Relaxed structures from a DFT study of these cases:
- tricarbonyl(trimethylenemethane)ruthenium adsorbed on a full inhibitor layer of (dimethylamino)trimethylsilane (bound by SiMe3(NMe2) → SiC3H9* + C2H6N*; 1.2 per nm²) on W(110), with half a layer of O in threefold hollows (2×1)
- tricarbonyl(trimethylenemethane)ruthenium adsorbed on a full inhibitor layer of (dimethylamino)trimethylsilane (bound by SiMe3(NMe2) → SiC3H9* + C2H6N*; 1.2 per nm²), less one molecule per cell, on W(110), with half a layer of O in threefold hollows (2×1)
- the reaction Ru(tmm)(CO)3 → Ru(tmm)(CO)2* + CO* (Ru(tmm)(CO)3 = tricarbonyl(trimethylenemethane)ruthenium) at a full inhibitor layer of (dimethylamino)trimethylsilane (bound by SiMe3(NMe2) → SiC3H9* + C2H6N*; 1.2 per nm²), less one molecule per cell, on W(110), with half a layer of O in threefold hollows (2×1)

They can include metastable forms and reference structures, such as a clean host or a free molecule. Learned potentials proposed many of the starting structures, and made any amorphous part.

A slab (C12H21NO15RuSiW96), relaxed in r2SCAN+rVV10 with the first 48 atoms held:
147
Lattice="13.7798 0 0 -3.9889 12.308 0 0 0 27.5" pbc="T T F"
W 4.714 0.513 6
W 11.604 0.513 6
W 0.363 1.538 6
W 7.253 1.538 6
W 2.901 2.564 6
W 9.791 2.564 6
W 5.439 3.59 6
W 12.329 3.59 6
W 1.088 4.615 6
W 7.978 4.615 6
W 3.626 5.641 6
W 10.516 5.641 6
W -0.725 6.667 6
W 6.165 6.667 6
W 1.813 7.692 6
W 8.703 7.692 6
W -2.538 8.718 6
W 4.351 8.718 6
W 0 9.744 6
W 6.89 9.744 6
W 2.538 10.77 6
W 9.428 10.77 6
W -1.813 11.795 6
W 5.077 11.795 6
W 0 0 8.235
W 6.89 0 8.235
W 2.538 1.026 8.235
W 9.428 1.026 8.235
W 5.077 2.051 8.235
W 11.967 2.051 8.235
W 0.725 3.077 8.235
W 7.615 3.077 8.235
W 3.264 4.103 8.235
W 10.154 4.103 8.235
W -1.088 5.128 8.235
W 5.802 5.128 8.235
W 1.45 6.154 8.235
W 8.34 6.154 8.235
W 3.989 7.18 8.235
W 10.879 7.18 8.235
W -0.363 8.205 8.235
W 6.527 8.205 8.235
W 2.176 9.231 8.235
W 9.066 9.231 8.235
W -2.176 10.257 8.235
W 4.714 10.257 8.235
W 0.363 11.282 8.235
W 7.253 11.282 8.235
W 4.693 0.516 10.447
W 2.889 2.572 10.442
W 1.085 4.628 10.442
W -0.741 6.687 10.429
W 6.148 6.665 10.442
W 4.334 8.714 10.448
W 2.522 10.771 10.442
W 11.58 0.51 10.489
W 7.248 1.537 10.483
W 0.336 1.554 10.511
W 9.796 2.556 10.503
W 5.426 3.59 10.48
W 12.312 3.628 10.474
W 7.981 4.607 10.467
W 3.62 5.652 10.488
W 10.513 5.656 10.488
W 1.804 7.7 10.493
W 8.689 7.694 10.505
W -2.564 8.745 10.474
W 6.89 9.732 10.491
W -0.032 9.762 10.498
W 9.424 10.769 10.511
W -1.836 11.816 10.51
W 5.07 11.79 10.5
W 6.755 0.033 12.622
W 4.937 2.087 12.644
W 3.162 4.141 12.643
W 1.323 6.206 12.626
W 8.204 6.212 12.638
W -0.44 8.227 12.63
W 6.416 8.268 12.646
W 4.586 10.292 12.644
W 13.666 0.038 12.712
W 2.568 0.982 12.697
W 11.858 2.129 12.719
W 7.571 3.016 12.657
W 0.802 3.051 12.675
W -1.032 5.12 12.656
W 5.807 5.12 12.683
W 10.905 7.111 12.654
W 4.024 7.183 12.702
W 2.192 9.22 12.692
W 0.377 11.258 12.702
W 9.45 1.017 12.822
W -2.255 10.234 12.82
W 7.27 11.237 12.754
W 10.002 4.113 12.89
W 9.174 9.206 12.854
O 7.695 1.32 13.831
O 5.96 3.415 13.83
O -0.728 3.501 13.826
O 4.164 5.452 13.844
O 0.979 1.369 13.887
O 11.232 5.53 13.895
O 9.252 7.396 13.858
O 0.551 9.543 13.854
O 7.418 9.475 13.89
O 5.575 11.486 13.878
O -1.19 11.661 13.923
O 2.445 7.491 14.079
C 11.84 0.86 14.357
C 8.837 4.365 14.496
O 8.235 11.987 14.625
N 10.63 9.708 14.673
H -2.418 7.686 14.919
H -3.407 11.76 15.228
Ru 10.677 2.159 15.321
O 8.184 4.721 15.408
C -2.676 8.576 15.49
C -3.35 10.776 15.675
C 9.288 0.977 15.754
Si 2.58 7.408 15.803
H 2.49 4.933 15.929
H 0.863 5.632 15.892
H 4.999 6.797 15.896
H 4.773 8.557 15.882
H -1.77 8.878 16.027
H 11.872 4.677 16.116
H -0.589 3.381 16.154
H 10.337 8.284 16.216
H 1.957 9.774 16.203
O 8.545 0.3 16.312
C 12.162 3.657 16.335
C 1.875 5.761 16.289
C 4.37 7.612 16.257
H 0.538 8.732 16.305
H 9.524 10.59 16.259
H -2.488 10.794 16.348
C 1.6 8.798 16.54
H 12.692 1.138 16.958
C 11.672 1.453 17.149
H 9.644 4.158 17.069
C 11.376 2.855 17.186
C 9.984 3.147 17.241
H 4.448 7.639 17.349
H 1.811 5.69 17.379
H 1.715 8.756 17.628
H 11.067 0.769 17.731
H 9.331 2.512 17.826
